L12 AlCu₃ (Pm3̄m, no. 221)
functional: SevenNet-0 (machine-learned potential)
energy relative to the Pmmm structure: -25.54 meV/atom

GeBiSb₃Te₇ (P3m1, no. 156), +3% biaxial strain in the (0001) plane
functional: HSE06@PBE
remark: doubtful: the step to a band edge, which was taken from another method's bands, may not hold here
calculated band gap: 0.22 eV